Crystal & Symmetry & System & Functional & Remark & Result \\
\hline
Mn2CuGa4 & I4/mmm, no. 139 & - & r²SCAN & metallic, and in good metals electrons carry most of the heat & bulk/shear modulus ratio 3.26; longitudinal sound velocity vL 4.28 km/s; shear wave velocity 2.00 km/s; vm 2.25 km/s; characteristic Debye temperature Θ 271 K; minimal lattice thermal conductivity (k_min) 0.76 W m-1 K-1 \\
U3O8(OH)2 & P-1, no. 2 & - & r²SCAN & - & elastic stiffness constant C24 -1.1 GPa; elastic stiffness constant C25 9.9 GPa; elastic stiffness constant C26 -27.7 GPa; elastic stiffness constant C34 0.7 GPa; elastic stiffness constant C35 34.5 GPa; elastic stiffness constant C36 -21.9 GPa \\
Fe2Co3Ni2 & C2/m & - & r²SCAN & - & number of 3d electrons per iron atom in filled states 6.7; Fe 3d-band center vs. EF (occupied states) -3.16 eV; number of 3d electrons per cobalt atom in filled states 7.8; Co 3d-band center vs. EF (occupied states) -2.70 eV; number of 3d electrons per nickel atom in filled states 8.8; Ni 3d-band center vs. EF (occupied states) -2.38 eV \\
MgAuIn & P-62m & - & r²SCAN & - & atomic volume 20.4 Å³ per atom \\
TlEuOs2O8 & C2/c, no. 15 & - & r²SCAN & - & number of 6s electrons per thallium atom in filled states 1.8; Tl 6s-band center vs. EF (occupied states) -3.82 eV; number of 6p electrons per thallium atom in filled states 0.5; Tl 6p-band center vs. EF (occupied states) -3.96 eV; number of 5d electrons per europium atom in filled states 1.0; Eu 5d-band center vs. EF (occupied states) -5.12 eV \\
SrZnSb & C2/m & - & HSE06 & - & calculated smallest valence-to-conduction band separation at the same k-point 0.98 eV; calculated SOC-corrected band gap 0.70 eV; calculated minimum direct band gap with spin-orbit coupling 0.94 eV \\
ZrFe3Co3Ga6 & P-1 & - & r²SCAN & - & magnetic moment 0.00 Bohr magnetons per atom \\
LiIr3O8 & P21/c, no. 14 & - & r²SCAN & - & magnetic moment 0.00 Bohr magnetons per atom \\
Pd2Au & I4/mmm, no. 139 & - & r²SCAN & - & bare conduction-electron plasma energy Ep 5.90 eV; smallest eigenvalue of the unscreened plasma frequency tensor 5.65 eV; energy of the lowest plasmon mode 22.93 eV; −Re(ε)/Im(ε) at a wavelength of 633 nm 0.63; solar absorptance αs (opaque) 30 %; visible light transmittance of a 10 nm film 26 % \\
Li2MgI2Br2 & Cmmm, no. 65 & - & r2SCAN+rVV10 & - & a-axis hole effective mass 0.38 m0; hole effective mass along the c axis 1.9 m0; effective mass of holes in the b direction 7.3 m0 \\
Hf3TaC4 & R-3m & - & r²SCAN & - & interband imaginary permittivity ε″ at 3 eV 11; interband imaginary permittivity ε″ at 5 eV 11 \\
KMgIrCl6 & P-31c & - & HSE06 & - & calculated VBM–CBM gap 3.90 eV \\
Fe2NiPdN & P4/mmm, no. 123 & - & r²SCAN & - & μ0M 1.37 T; spin polarization at the Fermi level -73 % \\
Pd4As & P-421c & - & r²SCAN & - & elastic shear modulus 34.3 GPa; Young's modulus E 96.1 GPa; lateral contraction ratio ν 0.40; crystallographic density Dx 10.7 g/cm3; bulk modulus (K) 162 GPa; universal anisotropy index A^U 0.23 \\
CuPO3 & C2/m, no. 12 & - & r²SCAN & - & enthalpy of formation -1.62 eV/atom \\
Mg2Ru12P7 & P-6, no. 174 & - & r²SCAN & - & number of 4d electrons per ruthenium atom in filled states 7.3; Ru 4d-band center vs. EF (occupied states) -2.90 eV; number of 3p electrons per phosphorus atom in filled states 3.4; P 3p-band center vs. EF (occupied states) -5.56 eV \\
Cs2TeS2 & Cmc21, no. 36 & - & r2SCAN+rVV10 & - & number of 5p electrons per cesium atom in filled states 6.0; DOS-weighted average of E − E_VBM over occupied Cs 5p states -8.42 eV; number of 5s electrons per tellurium atom in filled states 1.8; DOS-weighted average of E − E_VBM over occupied Te 5s states -11.21 eV; number of 5p electrons per tellurium atom in filled states 3.9; number of 3p electrons per sulfur atom in filled states 4.9 \\
La7C3I10 & P-1 & - & r2SCAN+rVV10 & - & magnetic moment 0.02 Bohr magnetons per atom \\
NaZnP & P4/nmm, no. 129 & - & r2SCAN shifted to the HSE06 gap & - & ordinary index no at 589 nm (E ⊥ c) 3.18; refractive index along the c axis at 589 nm 2.94 \\
Y3IrSn3 & C2/m & - & r²SCAN & - & average partial charge on yttrium by Bader partitioning 1.61 e; average partial charge on iridium by Bader partitioning -1.87 e; average partial charge on tin by Bader partitioning -0.98 e \\
IrZnSn & P4/nmm, no. 129 & Mössbauer signal from 119Sn nuclei & r²SCAN & - & Sn isomer shift δ (vs. CaSnO3 or SnO2) 1.86 mm/s; ΔEQ(Sn) 1.40 mm/s; principal EFG component Vzz at the Sn site -16.9 ×10²¹ V/m²; EFG asymmetry (Sn) 0.00 \\
CoCuZnGa & P4mm & - & r²SCAN & - & average atomic basin volume of cobalt from Bader analysis 12.2 Å3; average atomic basin volume of copper from Bader analysis 12.6 Å3; average atomic basin volume of zinc from Bader analysis 11.9 Å3; average atomic basin volume of gallium from Bader analysis 12.4 Å3 \\
Ba2Mg2Sb3 & C2/m, no. 12 & - & r2SCAN+rVV10 & - & elastic shear modulus 24.6 GPa; Young's modulus E 60.8 GPa; lateral contraction ratio ν 0.23; crystallographic density Dx 4.80 g/cm3; bulk modulus (K) 37.8 GPa; universal anisotropy index A^U 0.24 \\
FeCo5 & P-1, no. 2 & - & r²SCAN & - & number of 3d electrons per iron atom in filled states 6.7; Fe 3d-band center vs. EF (occupied states) -3.19 eV; number of 3d electrons per cobalt atom in filled states 7.7; Co 3d-band center vs. EF (occupied states) -3.25 eV \\
KC2O4N5·2H2O & P1, no. 1 & - & r2SCAN+rVV10 & - & valence band DOS mass 14 m0; 300 K effective density of valence-band states NV 1.3e+21 cm⁻³; energy separation ΔE to the next valence band 0.01 eV \\
Nb5Mo4Pt & P4/mmm, no. 123 & - & r²SCAN & - & bulk modulus 225 GPa \\
CsCl-type YSb & - & - & r2SCAN+rVV10 & - & electronic DOS at the Fermi energy 0.52 per eV per atom \\
Cs4Np3O10 & I4/mmm, no. 139 & - & r²SCAN & - & calculated VBM–CBM gap 0.00 eV \\
Sr3GeS4 & Pmm2, no. 25 & - & HSE06 & - & calculated smallest valence-to-conduction band separation at the same k-point 1.86 eV; calculated SOC-corrected band gap 1.78 eV \\
HfZrTiNi2Pd2As4 & Pm, no. 6 & - & r²SCAN & metallic, and in good metals electrons carry most of the heat & bulk/shear modulus ratio 2.25; longitudinal sound velocity vL 5.10 km/s; shear wave velocity 2.69 km/s; vm 3.01 km/s; characteristic Debye temperature Θ 353 K; minimal lattice thermal conductivity (k_min) 0.90 W m-1 K-1 \\
La2NiIr3Si4 & P-4m2, no. 115 & - & r²SCAN & - & crystallographic density Dx 9.78 g/cm3 \\
CaPt4Zn8 & I4/mmm, no. 139 & - & r²SCAN & - & real part of the relative permittivity at 633 nm -12; imaginary part of the dielectric constant at a wavelength of 633 nm 7.9 \\